Calculated properties

hydroxylated monoclinic HfO2 (-111) facet with 2.3 terminal OH and 2.3 μ-OH groups per nm², surface Hf atom (bonded to 6 O, and to S of the adsorbate; 1.6 Å below the adsorbate-free surface's top heavy atom) beside intact adsorbed thiophene, areal coverage of 0.76 per square nanometer by r2SCAN+rVV10 → smallest bonded Hf–O distance 2.03 Å, maximum Hf–O bond length 2.22 Å, Hf(surface)-S(adsorbate) bond distance 2.92 Å